formula	system	functional	remark	EIS relative to neutral DB + H2S(g) [eV]
dangling bond on a Si atom bound to one other Si and two O atoms in the vicinity of the SiO2 interface on (110) Si0.75Ge0.25 pseudomorphic to Si	1.4 Å into the amorphous SiO2 from interface 1, total charge 0, reaction: Si• + H2S → Si-SH + H	LC-ωPBE	one path at one site in one model; the bonds that change differ from those named; the released atom ends up bonded, not free; an end point may not be fully relaxed; the path dips below its start; not checked against measurements	0.74